Simulation summary

PET-OMat-S (machine-learned potential) run on rocksalt RbBr (Fm3̄m), V_Rb× center, 32-atom simulation cell, Br-rich chemical potentials finished: defect formation energy = -0.81 eV
PET-OMat-S (machine-learned potential) run on LiAg3 (P63/mmc), neutral Li vacancy, 24-atom cell, Ag-rich finished: defect formation energy = 0.76 eV